Computed values

- ZB gallium(III) arsenide, platinum at an interstitial site (Ptᵢ), charge +1, spin 1/2, about C1 symmetry, nucleus: As with 1 Pt at 2.36 Å and 3 Ga at 2.44 to 2.75 Å, with the most spin: r2SCAN on HSE06 geometries (remark: the isotropic part lacks core polarization; in a test radical the isotropic part was over 25% off the all-electron value) isotropic part of the ⁷⁵As hyperfine interaction 64.9 MHz, b(⁷⁵As) (anisotropic hf term, A∥ = a + 2b) 133 MHz
- hexagonal gallium(III) nitride, arsenic-boron pair (As_N–B_Ga), charge +1, spin 1/2, about Cs symmetry, nucleus: As with 1 B at 2.22 Å and 3 Ga at 2.30 to 2.31 Å, part of the defect and with the most spin: r2SCAN on HSE06 geometries (remark: the isotropic part lacks core polarization; in a test radical the isotropic part was over 25% off the all-electron value) isotropic part of the ⁷⁵As hyperfine interaction 116 MHz, b(⁷⁵As) (anisotropic hf term, A∥ = a + 2b) 152 MHz